First-principles data

Within SG4, a neutral Zn monovacancy (7-fold site) in triclinic Ca3RhZn3 (P-1) (relative to the pure elements, supercell of 28 atoms) (remark: doubtful: it includes the strain energy of another functional's geometry) is found to have a defect formation energy of 0.6 eV.

Within vdW-DF3-opt1, a neutral Ir monovacancy (site 3 of 4) in monoclinic ZrTa3Ir4Si4 (Pm) (relative to the pure elements, supercell of 24 atoms) (remark: doubtful: it includes the strain energy of another functional's geometry) is found to have a defect formation energy of 2.7 eV.

Within r2SCAN, a neutral Ga monovacancy in tetragonal RhZn2Ga (P4/mmm) (relative to the pure elements, supercell of 32 atoms) (remark: doubtful) is found to have a defect formation energy of 0.8 eV.

A neutral P-on-Sb antisite defect in monoclinic B4PAs2Sb (Cm) (relative to the pure elements, supercell of 48 atoms) was studied in PBEsol, where its defect formation energy equals -1.7 eV.

The neutral N self-interstitial in orthorhombic La2NTe (Cccm) (relative to the pure elements, supercell of 32 atoms) was studied in BLYP (remark: doubtful: it includes the strain energy of another functional's geometry), where its defect formation energy equals -3.1 eV.

A neutral S monovacancy (site 5 of 10) in monoclinic KTaS5 (P2_1/c) (relative to the pure elements, supercell of 56 atoms) was studied in PBEsol, where its defect formation energy equals 0.7 eV.

Within r²SCAN+SOC, a neutral Ge-on-Sn antisite defect in tetragonal BaSn2Ge2 (I4/mmm) (relative to the pure elements, supercell of 25 atoms) (remark: doubtful: it includes the strain energy of another functional's geometry) is found to have a defect formation energy of 0.2 eV.

Within PBEsol, a neutral Y-on-In antisite defect in tetragonal SrY3In4 (P4/mmm) (relative to the pure elements, supercell of 32 atoms) (remark: doubtful) is found to have a defect formation energy of 1.3 eV.

Within SOGGA11, a neutral Ti-on-Sn antisite defect in tetragonal Ti2CuSn (P4/mmm) (relative to the pure elements, supercell of 32 atoms) (remark: doubtful: it includes the strain energy of another functional's geometry) is found to have a defect formation energy of 1.6 eV.

Within MACE-MPA-0 (machine-learned potential), a neutral C interstitial in orthorhombic LuPtAl (Pnma) (relative to the pure elements, supercell of 24 atoms) is found to have a defect formation energy of 1.6 eV.

Within MS1, a neutral Al-on-Ti antisite defect (site 2 of 2) in hexagonal Ti4GaAlN2 (P-6m2) (relative to the pure elements, supercell of 32 atoms) (remark: doubtful: it includes the strain energy of another functional's geometry) is found to have a defect formation energy of 1.9 eV.

Within r2SCAN, a neutral Sr-on-Cu antisite defect in tetragonal SrCuGe (P4/nmm) (relative to the pure elements, supercell of 24 atoms) is found to have a defect formation energy of 1.9 eV.